DFT results

With PBE, we obtain for NiCoIr₂Si₄ (Pm, No. 6) an atomic volume of 13 Å^3/atom.
Calculations on Sn₂HfBa₃O₉ (Cmmm, No. 65) with LAK (remark: doubtful: it includes the strain energy of another functional's geometry) yield an E_form of -3.0 eV per atom.
With PBEsol, we obtain for B2 W₀.₅Mo₀.₅ (-1.5% uniaxial strain along [111]) a calculated energy gap of 0.0 eV.
Calculations on Bi₆InTl₅ (I4/mmm, No. 139) with PBEsol yield an atomic volume of 30 Å^3/atom.
Calculations on Zn₄MgS₄Se (R3m, No. 160) (+1.5% uniaxial strain along [1-100]) with AM05 yield a calculated energy gap of 1.7 eV.
With PBE, we obtain for TiSiC2 (P3m1) (-2.4% biaxial strain in the (0001) plane) a direction-averaged hole mass m_h (harmonic mean) of 0.587 mₑ, a strain-induced change in total energy of 14.13 meV per atom and a mean in-plane stress σ_∥ (positive = tensile) of -8.248 GPa.
With GW (G₀W₀@PBE), we obtain for tetragonal PbTiO3 (P4mm) (+3.6% uniaxial strain along [001]) a calculated energy gap of 3.9 eV.
With LDA, we obtain for Ge₂BiGaTe₅ (P3m1, No. 156) (P3m1 order with 40% unlike pairs) (remark: doubtful: it includes the strain energy of another functional's geometry) a total energy minus that of the P3m1 configuration in which 20% of pairs are unlike of 5.813 meV per atom.
With LDA (VWN)+SOC, we obtain for KLuS2 (R-3m) a direction-averaged hole mass m_h (harmonic mean) of 0.479 mₑ.
Calculations on ordered AlP₀.₆As₀.₄ (R3m, No. 160) with GFN1-xTB (tight binding) yield an elastic stiffness constant C44 of 28.62 GPa, a ν (Hill average) of 0.289, a Vickers hardness H_V from an empirical formula of 5.072 GPa, a polycrystalline P-wave velocity of 6.232 km s⁻¹, a shear sound speed (polycrystalline) of 3.393 km s⁻¹ and a θ_D from elastic constants of 405.3 K.
Calculations on CdLa₂S₄ (Fd-3m, No. 227) with PBE yield a ν (Hill average) of 0.345, a polycrystalline P-wave velocity of 4.291 km s⁻¹, a shear sound speed (polycrystalline) of 2.088 km s⁻¹ and a θ_D from elastic constants of 226.9 K.
Calculations on SnSi₁₁ (R3, No. 146) (+4.5% biaxial strain in the (0001) plane, other dimensions held) with GFN1-xTB (tight binding) yield a calculated energy gap of 0.5 eV.
Calculations on ScAlN2 (Fd-3m) with LDA yield a density of 4.348 g/cm3, an average nearest-neighbor distance of 2.095 angstrom and a unit cell dimension a of 8.484 angstrom.
Calculations on L12 Pt₃Ni (Pm-3m, No. 221) with PBE yield a density of states within about 0.2 eV of the Fermi energy of 1.664 states/eV per atom, a DOS spin polarization near E_F of -44.98 %, a Hill shear modulus of 89.73 GPa, a Hill-averaged Young's modulus of 240.7 GPa, an elastic stiffness constant C11 of 329.7 GPa and an elastic stiffness constant C12 of 214.2 GPa.
Calculations on α-Bi₂Mg₃ (P-3m1, No. 164) with PW91 yield an atomic volume of 29 Å^3/atom.
Calculations on Al₃YO₆ (R3, No. 146) (+2.4% uniaxial strain along [0001], other dimensions held) with r2SCAN yield an average nearest-neighbor distance of 1.912 angstrom, a minimum first-shell coordination distance d_min of Al of 1.858 angstrom and a maximum distance from Al to its first-shell neighbors of 2.008 angstrom.
Calculations on MoW₅N₆ (P-6m2, No. 187) (at 20 GPa) with PET-OMAD-S (machine-learned potential) yield an atomic volume of 10 Å^3/atom.
With AM05, we obtain for PtCo (Pm-3m, No. 221) a calculated energy gap of 0.0 eV. As measured, PtCo (P4/mmm) has a band gap of 0 eV (metallic, no gap).
Calculations on HfTiO4 (Pnc2) (+1.2% biaxial strain in the (001) plane) with PBE yield a unit cell dimension a of 5.137 angstrom, a unit-cell parameter b of 4.846 angstrom, a c lattice constant of 5.662 angstrom, a density of 6.841 g/cm3, an average nearest-neighbor distance of 1.936 angstrom and a minimum first-shell coordination distance d_min of O of 1.871 angstrom. In experiments on unstrained HfTiO4 (Pbcn), the density is 7.21 g/cm³.
With PET-OMAD-S (machine-learned potential), we obtain for ordered CdSe₀.₂Te₀.₈ (I4/mmm, No. 139) a bulk modulus B of 55 GPa.
Calculations on pyrite-type CuSe₂ with vdW-DF-cx yield a density of states within about 0.4 eV of the Fermi energy of 0.561 states/eV per atom.
Calculations on MoHfO₅ (Pm, No. 6) with PBEsol (remark: doubtful) yield an average high-frequency dielectric constant of 6.358 and a static refractive index n(0) averaged over directions of 2.522.
Calculations on CdMg2Bi2 (P-3m1) with LDA (remark: without LO-TO splitting) yield a highest optical phonon frequency at Γ of 215 1/cm.
With PBEsol, we obtain for NiCo₄Si₁₀ (R-3m, No. 166) (+2.4% biaxial strain in the (10-10) plane, other dimensions held) a density of states within about 0.4 eV of the Fermi energy of 0.294 states/eV per atom.
With HSE06@PBE, we obtain for a 2D slab of InCl a conduction band minimum below the vacuum level of 2.3 eV.
With PBEsol, we obtain for tetragonal perovskite RuSrO₃ (I4/mcm, No. 140) (-0.75% uniaxial strain along [100]) a density of states within about 0.2 eV of the Fermi energy of 0.530 states/eV per atom, a DOS spin polarization near E_F of -19.88 %, a largest local spin magnetic moment μ_spin of 0.863 Bohr magnetons, a strain-induced change in total energy of 0.422 meV per atom and an applied uniaxial stress (σ > 0 for tension) of -1.409 GPa. Measurements on unstrained RuSrO3 (perovskite, Pnma) find an ordered moment of 1.4 μB (for Ru, neutron diffraction).
Calculations on ordered Ta₀.₂₅Nb₀.₇₅Se₂ (P2/m, No. 10) with PBEsol yield a density of states within about 0.4 eV of the Fermi energy of 0.645 states/eV per atom.
With WC, we obtain for HfWTi2O8 (Imm2) (-2.4% uniaxial strain along [010]) a magnetic moment of 0.2 μB per atom.
With PBE+D4, we obtain for InBNSb (R3m) a density of states within about 0.2 eV of the Fermi energy of 0.126 states/eV per atom.
Calculations on InAuCl₄ (C2/m, No. 12) (at 0.5 GPa) with HSE06 yield a calculated minimum direct band gap of 2.315 eV.
With mBJ, we obtain for SrCaPb2O6 (I-42m) a direction-averaged hole mass m_h (harmonic mean) of 0.728 mₑ.
Calculations on a 2D slab of BiSb₃Se₂Te₄ (-0.5% biaxial strain in its plane) with PBE yield a conduction band minimum below the vacuum level of 4.4 eV.